{"compound": "Al on In's site near the interface of amorphous HfO2 on amorphous In2O3", "system": "3.0 Å into the amorphous In2O3 from interface 1", "method": "DFT-r2SCAN", "remark": "one site in one model; a metastable level in HSE06; the glass itself may hold the carrier; the same calculation in HSE06 missed its lab check", "Fermi level above the amorphous In2O3 VBM at which charge states +1 and 0 have equal formation energy [eV]": 0.33}